rhombohedral molybdenum cobalt nickel silicide (MoCoNiSi₃) (#160), (112̄0) surface, film 5.7 angstroms in thickness by DFT-PBEsol => γ_surf 2.15 J/m2
monoclinic AlBN₂ (#8), (010) surface, film 4.0 angstroms in thickness by DFT-PBEsol => γ_surf 2.76 J/m2
cubic GaN, (110) surface, film 8.0 angstroms in thickness by DFT (LDA) (remark: doubtful: it includes the strain energy of another functional's geometry) => γ_surf 2.08 J/m2
cubic BSb, (110) surface, film 7.4 angstroms in thickness by DFT-PBEsol => γ_surf 1.39 J/m2
CuPt-ordered Ga2AsSb (R3m), (11-20) surface, 8.5 Å film by revPBE (remark: doubtful: it includes the strain energy of another functional's geometry) => γ_surf 0.38 J/m2
orthorhombic ordered W₀.₅Mo₀.₅N (#44), (100) surface, film 7.2 angstroms in thickness by DFT-PBE => γ_surf 1.85 J/m2
L10-ordered GaMn, (110) surface, film 5.8 angstroms in thickness by DFT-r2SCAN (remark: doubtful: it includes the strain energy of another functional's geometry) => γ_surf 1.20 J/m2
monoclinic Ti₂CuAl₃ intermetallic (#8), (010) surface, film 7.7 angstroms in thickness by DFT-r2SCAN (remark: doubtful: it includes the strain energy of another functional's geometry) => γ_surf 1.93 J/m2
alpha-quartz SiO₂ (#154), (0001) surface, film 7.3 angstroms in thickness by PBE+D3 (remark: doubtful: it includes the strain energy of another functional's geometry) => γ_surf 2.35 J/m2 [measured: SiO2 (quartz, P3121): mean surface energy = 0.78 J/m² (powder)]
cubic manganese platinum antimonide (MnPtSb) (#216), (110) surface, film 4.3 angstroms in thickness by DFT-PBEsol => γ_surf 1.22 J/m2
orthorhombic titanium niobium oxide (TiNbO₄) (#65), (010) surface, film 13.5 angstroms in thickness by DFT-PBEsol => γ_surf 0.57 J/m2
tetragonal GePb₂ (#119), (100) surface, film 4.7 angstroms in thickness by PW91 (remark: doubtful: it includes the strain energy of another functional's geometry) => γ_surf 0.23 J/m2